DFT results

- TiNb<sub>2</sub>B<sub>2</sub> (P4/mbm, tetragonal): MACE-MPA-0 (machine-learned potential) formation energy from the elements -0.68 eV per atom